{"formula": "a free-standing (-101) film of 8 cation layers cut from monoclinic (P21/c) HfO2", "case": "2×1 cell, bare", "xc": "r2SCAN+rVV10", "remark": "not checked against measurements", "interlayer separation Δz between cation planes 1 and 2 (plane 1 at the surface, two-face average) [Å]": 1.786, "interlayer separation Δz between cation planes 2 and 3 (plane 1 at the surface, two-face average) [Å]": 1.952, "interlayer separation Δz between cation planes 3 and 4 (plane 1 at the surface, two-face average) [Å]": 1.984, "interlayer separation Δz between cation planes 4 and 5 (plane 1 at the surface, two-face average) [Å]": 1.943}
{"formula": "Σ59 (553)[1-10] symmetric tilt grain boundary in rock-salt TaC", "xc": "DFT (r2SCAN)", "shortest carbon-carbon distance [Å]": 1.46, "closest C-Ta approach [Å]": 2.09, "shortest tantalum-tantalum distance [Å]": 2.63}
{"formula": "CO on the bare (010) surface of orthorhombic NiSi (Pnma, b the shortest lattice parameter)", "case": "coverage 0.89 × 10¹⁴ cm⁻², molecular state", "xc": "rev-vdW-DF2", "remark": "not checked against measurements; the thin slab distorts; the surface is metastable, as it has a lower form", "ΔE_ads (negative means binding) [eV]": -1.24}
{"formula": "hafnium disilicide", "sg": "Cmcm, orthorhombic", "case": "Cl substituting for Si, Wyckoff 4c site of Si, shortest interatomic distance 2.58 Å (to Si)", "xc": "RPBE + defect scattering theory", "remark": "not checked against measurements", "orientationally averaged specific residual resistivity (dilute limit) [μΩ cm per at.%]": 46.4}
{"formula": "t-HfO2 (space group P42/nmc) with 12.5% P on the cation sublattice and 3.12% compensating cation vacancies per cation site", "case": "zero external stress, random alloy modelled by one Hf27P4O64 SQS", "xc": "HSE06 on r2SCAN+rVV10 geometries", "remark": "the same calculation in r2SCAN+rVV10 missed its lab check; the tetragonal cell is distorted, and is tetragonal only on average", "energy relative to the monoclinic phase [meV per formula unit]": 22.3}
{"formula": "anatase-structured TiO2", "case": "0% biaxially strained (100) film, I41/amd structure, axes as in the parent anatase cell", "xc": "r2SCAN+rVV10", "remark": "this method missed its lab check; r2SCAN+rVV10 missed a lab check of how strain shifts anatase's soft mode", "soft-mode frequency ω_s in the a direction [1/cm]": 240, "frequency of the soft mode polarized along b [1/cm]": 239, "ω_soft (E ∥ c) [1/cm]": 340, "fraction of the a-axis ionic permittivity due to the soft mode": 0.82, "Δε_soft/ε_ion along b": 0.82, "soft-mode dielectric strength normalised to the sum over all polar phonons (E ∥ c)": 1}
{"formula": "MoS2 monolayer on a polar CuInP2S6 monolayer", "case": "2×2-on-1×1 heterostructure, misfit strain in the polar layer, its Cu side in contact, its dipole directed toward MoS2", "xc": "r2SCAN+rVV10", "remark": "not checked against measurements", "valence band maximum relative to the vacuum above (at 0.06 of the way from Γ to K in the supercell's folded zone) [eV]": -6.117, "VBM weight on layer 1 from the bottom [%]": 6, "VBM weight on layer 2 from the bottom [%]": 94, "conduction band minimum at the supercell Γ point relative to the vacuum level above [eV]": -4.546, "fraction of the CBM state localized on layer 1 from the bottom [%]": 96, "fraction of the CBM state localized on layer 2 from the bottom [%]": 4}
{"formula": "amorphous phase of HfSiO4", "case": "reaction Hf-O + NH3 → Hf-NH2 + H-O of one molecule with one Hf-O bond, at the bond with the most stable TS found", "xc": "r2SCAN+rVV10", "remark": "barely checked against measurements; a learned potential made the glass; probably about 0.2 eV too low, to judge by coupled cluster on molecules; the search is unsure in glasses with a metal; the attacked bond doesn't fully break; includes the molecule's move from another atom, where it may react more easily", "energy barrier relative to the most stable pre-reaction complex at the bond [eV]": 0.43}
{"formula": "scission of surface-bound CH2CHCHCCHCH into surface-bound CHCHCCHCH and CH2 on Cu(111)", "xc": "RPBE//rev-vdW-DF2", "remark": "not checked against measurements", "energy of reaction with all species adsorbed separately [eV]": 1.44}
{"formula": "rhodium aluminide", "sg": "Pm-3m, cubic", "case": "Si substituting for Al", "xc": "DFT (PBEsol)", "remark": "not checked against measurements", "formation energy relative to the most stable Si site in the extreme Rh-rich limit, where a native defect has zero formation energy [eV]": 0.00, "formation energy relative to the most stable Si site in the extreme Al-rich limit, where a native defect has zero formation energy [eV]": 0.00, "ΔE_f relative to the most stable Si site (midpoint chemical potentials) [eV]": 0.00}
{"formula": "beta-Ga2O3", "sg": "C2/m", "case": "vacancy of Ga, on the Ga site with 4 O neighbours at a mean 1.84 Å, net spin 3 μB at charge +2 and 2 μB at charge +1", "xc": "DD-r2SCAN", "remark": "the same atoms are lower as another defect; the spin is unsure; from an extrapolated curve; such barriers missed their lab check, and real ones can be far lower", "classical barrier for electron capture at charge state +2 (configuration-coordinate diagram) [eV]": 1.19}
{"formula": "gaseous YCp3", "case": "name: tris(cyclopentadienyl)yttrium", "xc": "ωB97X-D3(BJ)", "zero-point energy correction [eV]": 6.920}
{"formula": "wurtzite ZnO alloyed with Ca at 25% of the cation sites", "case": "unstressed single-domain crystal, disorder represented by a single Zn36Ca12O48 quasirandom cell", "xc": "hybrid DFT (HSE06)", "remark": "the same calculation in r2SCAN+rVV10 missed its lab check", "d33 [pm/V]": 26.7, "d31 [pm/V]": -11.1, "d15 [pm/V]": -9.9, "film piezoelectric modulus d33,f under substrate clamping, along c [pm/V]": 11.50}
{"formula": "β-Si3N4(0001) surface with 6.0 NH2 groups and 6.0 NH groups per nm²", "case": "etch step (*N)2(*NH)Si(SH) + H2O(g) → (*N)2(*NH)Si(OH) + H2S(g) (H2O replacing SH), cell area 1.50 nm²", "xc": "RPBE//r2SCAN+rVV10", "remark": "r2SCAN+rVV10 missed its lab check on barriers; a higher saddle may lie on the way", "E_act (adsorbed reactants → TS) [eV]": 2.10, "ΔE_TS vs. isolated reactants [eV]": 1.96, "backward activation energy E_a,b (adsorbed products as reference) [eV]": 2.68}
{"formula": "the aqueous equilibrium [Ag(C3H4N2)(H2O)3]⁺ ⇌ [Ag(C3H4N2)(OH)] + 2 H2O + H⁺", "case": "ligand, in any protonation state: pyrazole", "xc": "LC-ωPBE-D3(BJ)/SMD//B3LYP-D4 with no outer waters and a literature proton hydration energy", "remark": "the same calculation in ωB97M-V/SMD missed its lab check; the method's mean absolute error on like measurements is 4.1 log units", "pKa (25 °C)": 8.7}
{"formula": "amorphous SiO2 with 2.1 OSiMe3 and 2.1 OH per nm²", "case": "recoil ejection of CH3 from the surface, center-of-mass impulse on CH3 along the outward normal, with its C atom 0.92 Å below the highest atom and 1 C-Si bond to the substrate, cell area 1.45 nm², T = 0 K", "xc": "RPBE on r2SCAN geometries", "remark": "not checked against measurements; a learned potential made the glass", "single-point removal energy of neutral CH3 with no geometry optimization [eV]": 4.02}
{"formula": "(-111) face of bare monoclinic ZrO2", "case": "ordered monolayer of the carboxylic acid C19H38O2 (R-COOH → RCOO* + H*, R = octadecyl, H* on a surface anion)", "xc": "rev-vdW-DF2", "remark": "this kind of calculation missed its lab check", "surface coverage giving the lowest energy per molecule, out of 2.25 and 4.51 [molecules/nm²]": 2.25}
{"formula": "the reaction BHCl2* → BCl2* + H* on Mo(321)", "xc": "harmonic transition-state theory on rev-vdW-DF2", "remark": "this method missed its lab check on barriers; a reactant or product has no intact minimum", "log10 of the forward rate coefficient in s⁻¹ at 200 °C": 8.0, "log10 of the forward rate coefficient in s⁻¹ at 300 °C": 9.0, "log10 of the forward rate coefficient in s⁻¹ at 400 °C": 9.7, "log10 of the reactive sticking coefficient at 300 °C": 0.0}
{"formula": "three-reactant thermal ALD of rhodium on the Rh(111) facet, with a RhH(CO)4 dose, then an O3 dose, then a H2 dose", "case": "doses: 10 Pa for 2 s then 100 Pa for 10 s then 100 Pa for 10 s, with 5 s purges", "xc": "a mean-field microkinetic model on rev-vdW-DF2 (worse than guessing on published processes)", "remark": "this model missed its lab check; the model has no sink for the precursor's carbon, so any that stays limits growth; no sign that the precursor is stable; rests on which adsorbates are assumed to crowd each other; the precursor may go on decomposing, so the real window may end far lower; the film may be impure", "ALD process window, max. temperature (50–400 °C scanned) [°C]": 75}
{"formula": "CF4/Ir(111) adsorption system", "xc": "rev-vdW-DF2", "ΔZPE of adsorption [eV]": 0.02, "net Bader charge of the adsorbate [e]": -0.04, "adsorption-induced work function change at a coverage of one adsorbate per 1.03 nm² [eV]": -0.07, "maximum harmonic vibrational wavenumber of the adsorbate [1/cm]": 1189}
{"formula": "bixbyite indium sesquioxide", "sg": "Ia-3, cubic", "case": "interstitial H, 1×10²⁰ cm⁻³ of defects in the +1 charge state, neglecting phonon-carrier scattering", "xc": "HSE06 (partly with r2SCAN force constants) + T-matrix and Boltzmann transport", "remark": "the same calculation in r2SCAN missed its lab check on dopants that give free carriers; the defect's scattering is probably a little low", "average rate of phonon scattering by defects at 0.5 THz from bond-stiffness changes alone [ns⁻¹]": 0.0091, "average rate of phonon scattering by defects at 1 THz from bond-stiffness changes alone [ns⁻¹]": 0.16, "average rate of phonon scattering by defects at 1.5 THz from bond-stiffness changes alone [ns⁻¹]": 0.89, "average rate of phonon scattering by defects at 2 THz from bond-stiffness changes alone [ns⁻¹]": 3.5, "average rate of phonon scattering by defects at 3 THz from bond-stiffness changes alone [ns⁻¹]": 20, "average rate of phonon scattering by defects at 4 THz from bond-stiffness changes alone [ns⁻¹]": 26}
{"formula": "third intermediate in the aqueous cleavage of the Si-N bond of Si(NH2)2F-N(SiH3)2 (a cluster model of silicon nitride) by acid hydrolysis with H3O⁺", "case": "3 further explicit waters, etchant at 1 mol/L, associative path; at this point: adduct", "xc": "B3LYP-D4/C-PCM", "r(Si–N_leaving) [Å]": 1.734, "Si-O bond length (entering group) [Å]": 1.639, "bond angle between the newly attached and departing groups [degrees]": 119}
{"formula": "4L MoSe2 (AbA/BcB/CaC/AbA)", "case": "bottom-up stacking notation, uppercase anions, clamped-ion calculation with symmetric dual-gate doping and 300 K carriers, vacuum potentials extrapolated to the plane halfway between the outermost atoms and taken as top minus bottom", "xc": "rev-vdW-DF2", "remark": "the same calculation in r2SCAN+rVV10 missed its lab check", "electrostatic potential step at n_e = 3×10¹³ cm⁻² [mV]": -42.0}
{"formula": "pristine Ru(0001)", "case": "reaction HfCp2Cl2 → C10H9Cl2Hf* + H* (by C-H scission; HfCp2Cl2 = dichlorobis(cyclopentadienyl)hafnium) at a full inhibitor layer of acetic acid (bound by AcOH → C2H3O2* + ½ H2; 7.6 per nm²), less one molecule per cell,, surface cell area 1.57 nm²", "xc": "r2SCAN+rVV10", "atoms-in-molecules (AIM) charge of the reacting Ru atom at the transition state [e]": 0.14, "atoms-in-molecules (AIM) charge of the reacting C atom at the transition state [e]": -0.17, "atoms-in-molecules (AIM) charge of the reacting H atom at the transition state [e]": 0.01}
{"formula": "the gas-phase dissociative ionization e⁻ + c-C4F6 → C4F5 (SMILES F[C]1C(F)=C(F)C1(F)F) + F⁺ + 2 e⁻", "case": "parent molecule: hexafluorocyclobutene", "xc": "ωB97M-V//ωB97X-D3(BJ)", "thermochemical onset at 0 K [eV]": 22.44}
{"formula": "diamond cubic Si", "sg": "Fd-3m", "case": "Pd on Si's site, in its lowest form at each charge", "xc": "hybrid DFT (HSE06)", "defect level E(+2/+1) − E_v, hydrostatic strain with ΔV/V₀ = -1.5% [eV]": 0.048, "defect level E(+2/+1) − E_v, hydrostatic strain with ΔV/V₀ = +1.5% [eV]": 0.065}
{"formula": "gaseous Zr(NH2NH)Cl3", "xc": "ωB97X-D3(BJ)", "dipole moment [D]": 5.54}
{"formula": "gas-phase reaction Hf(CH3O)(MeCp)2(CH3) + SiH3OH → Hf(OSiH3)(CH3O)(MeCp)(CH3) + MeCpH", "case": "second reactant: a molecular model of a lone silanol, in its smallest model; surface modeled: silica; MeCpH: 1-methylcyclopentadiene", "xc": "transition-state theory with Eckart tunneling on r2SCAN-D4//ωB97X-D3(BJ)", "remark": "not checked against measurements", "common logarithm of the high-pressure limiting rate coefficient in cm³ molecule⁻¹ s⁻¹ at 100 °C": -20.0, "common logarithm of the high-pressure limiting rate coefficient in cm³ molecule⁻¹ s⁻¹ at 200 °C": -19.1, "common logarithm of the high-pressure limiting rate coefficient in cm³ molecule⁻¹ s⁻¹ at 300 °C": -18.5, "common logarithm of the high-pressure limiting rate coefficient in cm³ molecule⁻¹ s⁻¹ at 400 °C": -18.0}
{"formula": "N-terminated rock-salt TaN(111) / hcp Ru(0001) junction", "case": "bottom-up sequence, lattice matching 3:4 (surface cells), largest strain 0.2%, in-plane rotation of close-packed rows 30° per successive crystal", "xc": "PBEsol + SOC + Landauer transport", "remark": "the same calculation in r2SCAN missed its lab check on sharp joins of pure metals; an idealized interface", "specific resistance (resistance × area) [fΩ m²]": 2.05, "mean electron reflection coefficient for incidence from the bottom TaN layer [%]": 76.3, "electron reflection coefficient R (mean), top Ru side incidence [%]": 77.2, "specific Landauer conductance (per unit area) [×10¹⁵ S/m²]": 0.3739}
{"formula": "cubic-phase TaN (100) surface, bare before adsorption, with 20.8 × 10¹⁴ Cl atoms/cm² adsorbed", "case": "reaction HCl(g) → Cl(surface) + 1/2 H2(g), 0.77 nm² supercell", "xc": "rev-vdW-DF2//r2SCAN+rVV10", "remark": "not checked against measurements; a rebuilt layer, which a real surface needn't reach; r2SCAN+rVV10's magnetism here may be an artefact; the slab may be too thin; the starting surface has a lower form", "average ΔE of reaction over the coverage range from zero to the present coverage [eV]": -1.24}
{"formula": "cubic cerium(IV) oxide", "case": "Mg substituting for Ce, using elemental reference phases for the atomic chemical potentials", "xc": "rev-vdW-DF2 with HSE06 band edges", "remark": "not checked against measurements", "E_form (E_F at midgap) [eV]": 6.36, "defect charge state q (E_F at midgap) [e]": -2}
{"formula": "pristine Co(0001)", "case": "reaction Mo(MeCp)(CO)2(NO) → O* + C8H7MoNO2* (Mo(MeCp)(CO)2(NO) = dicarbonyl(methylcyclopentadienyl)(nitrosyl)molybdenum), surface cell area 0.84 nm²", "xc": "RPBE//r2SCAN+rVV10", "remark": "r2SCAN+rVV10 missed its lab check on barriers; other bonds change too", "surface reaction barrier starting from the adsorbed state [eV]": 0.88, "saddle-point energy relative to the isolated reactants [eV]": 0.54}